First-principles data

SnGeAs₄Te₈ (#12) / rev-vdW-DF2 (remark: doubtful: the gap is so narrow that the bands may be crossed or inverted) / calculated energy band gap: 0.08 eV
iron aluminum germanide (Fe₃Al₂Ge) (#194) / r2SCAN+rVV10 / N(E) within ~0.4 eV of EF: 0.471 states/eV per atom / near-EF spin polarization: -15.67 % / largest local spin magnetic moment μ_spin: 2.095 μ_B
intermetallic HfZr₅GaBi₂ (#38) / PET-OMAD-S (machine-learned potential) / K0: 101 GPa
ordered SnS₁.₅Te₀.₅ (#26) / PBEsol+D3(BJ) / N(E) within ~0.4 eV of EF: 0.151 states/eV per atom
Pd₃TeS₂ (#155) / r2SCAN / formation energy from the elements: -0.26 eV atom⁻¹
Na₄Au₂AsSb (#38) / r2SCAN / lattice parameter a: 5.850 Å / b lattice parameter: 9.028 Å / unit-cell edge length c: 7.298 Å
copper indium aluminum oxide (CuInAl₄O₈) (#216), Cu_Al⁰ center, 56-atom cell, chemical potentials of the pure elements / PBEsol / ΔEf: 5.20 eV
K2Ni3Se4 (Fddd), (010) surface, 10.4 Å film / HSE06 / work function φ: 4.20 eV